Calculated properties

Crystal, Theory, Remark, Result
"50% SnSe-alloyed SnS:Na (N_Na = 10^18.6 cm⁻³, T_growth = 300 °C, anion share = 1)", VASP (PBEsol with hybrid band edges), an upper limit, log10 of the number of compensating elementary charges per cm³ 12
"30% WS2-alloyed WSe2:Nb (N_Nb = 10^20.7 cm⁻³, T_growth = 950 °C, anion share = 0.7)", our DFT code (r2SCAN), an upper limit, log10 of the number of compensating elementary charges per cm³ 12
"crystal of SnO grown at anion share 1 and a temperature of 450 °C, with sodium doping of 10^17.2 per cm³", VASP (PBEsol with hybrid band edges), an upper limit, log10 of the number of compensating elementary charges per cm³ 12
SnSe doped with potassium (10^18.5 cm⁻³) and lead (10^19.4 cm⁻³) at a growth temperature of 300 °C and an anion share of 1, VASP (PBEsol with hybrid band edges), an upper limit, log10 of the number of compensating elementary charges per cm³ 12
"Ge, doped with 10^20.02 cm⁻³ Ga, grown at 850 °C", "HSE (25% exact exchange in Si, 33% in Ge) defect energies with mass action", an upper limit, log10 of the number of compensating elementary charges per cm³ 12
"GeSi:Ga,Sn (35% Si, N_Ga = 10^20.12 cm⁻³, N_Sn = 10^20 cm⁻³, T_growth = 750 °C)", our DFT code (r2SCAN), an upper limit, log10 of the number of compensating elementary charges per cm³ 12
"CuAlO2, doped with 10^15 cm⁻³ Be, grown at 700 °C with anion share 1 and copper share 1", VASP (PBEsol), -, log10 of the number of compensating elementary charges per cm³ 14.08; dopant chemical potential relative to saturation -0.713 eV
"InAs–GaAs alloy (47% GaAs) doped with Zn to 10^16.1 cm⁻³, grown at 750 °C, anion share 0.2 and a hydrogen partial pressure of 10^−1 bar, with a post-growth anneal at 400 °C", HSE (33% exact exchange) defect energies with PBEsol corrections in mass action, an upper limit, log10 of the number of compensating elementary charges per cm³ 12
10^20.34 cm⁻³ B-doped Si after growth at 750 °C in 10^0 bar of hydrogen followed by an anneal at 500 °C, "HSE (25% exact exchange in Si, 33% in Ge) defect energies in mass action", an upper limit, log10 of the number of compensating elementary charges per cm³ 12
"crystal of WS2 grown at anion share 0 and a temperature of 900 °C, with tantalum doping of 10^19 per cm³", HSE06 defect energies in mass action, an upper limit, log10 of the number of compensating elementary charges per cm³ 12
"InAs, doped with 10^18.6 cm⁻³ Zn, grown at 400 °C with anion share 0.5 and 10^−2.5 bar of hydrogen, annealed at 375 °C", VASP (PBEsol), an upper limit, log10 of the number of compensating elementary charges per cm³ 12
"crystal of WSe2 grown at anion share 0.75 and a temperature of 1000 °C, with tantalum doping of 10^20.6 per cm³", our DFT code (r2SCAN), an upper limit, log10 of the number of compensating elementary charges per cm³ 12